Calculated properties

SrPbTi2O6 (space group I-42m) was studied in r2SCAN meta-GGA (remark: doubtful: it includes the strain energy of another functional's geometry), where its E_form equals -3.03 eV per atom.
Hf2 Si8 Ta1 Zr1 (space group C222) was studied in PET-OMat-S (machine-learned potential), where its E_form equals -0.48 eV per atom.
copper(II) telluride (space group P63/mmc) was studied in MS2 (remark: doubtful: it includes the strain energy of another functional's geometry), where its E_form equals -0.02 eV per atom. Measurements on CuTe (Pmmn) find a formation enthalpy of -6 kcal/mol, or -0.13 eV/atom (298 K).
Within r2SCAN meta-GGA, Al2 Ga1 P3 (space group Cc) (remark: doubtful: it includes the strain energy of another functional's geometry) is found to have an E_form of -0.67 eV per atom.
Within DFT (PBE), ordered In0.25Ga0.25Al0.5P0.75As0.25 (space group Amm2) (Amm2 ordering, 100% unlike pairs) is found to have an E_form of -0.44 eV per atom.
Within LAK, Fe2Co3Ni3 (space group P4mm) (remark: doubtful: it includes the strain energy of another functional's geometry) is found to have an E_form of -0.03 eV per atom.
Within PET-MAD-S 1.6 (machine-learned potential), YGa3Al2N6 (space group P3m1) is found to have an E_form of -1.05 eV per atom.
zirconium monosulfide (space group P63/mmc) was studied in r2SCAN meta-GGA, where its E_form equals -1.78 eV per atom.
Within DFT (PBE), Al2 O6 Sr1 Zr1 (space group I-42m) is found to have an E_form of -3.01 eV per atom.
ordered Mg0.5Zn0.5Se (space group P3m1) was studied in PET-OMAD-S+D3(BJ) (machine-learned potential), where its E_form equals -0.87 eV per atom.
Within DFT-LDA, ordered Sn0.5Ge0.25Si0.25 (space group Pmm2) is found to have an E_form of 0.10 eV per atom.
Within PET-MAD-S 1.6 (machine-learned potential), KNaPbN2 (space group P-4m2) is found to have an E_form of 0.42 eV per atom.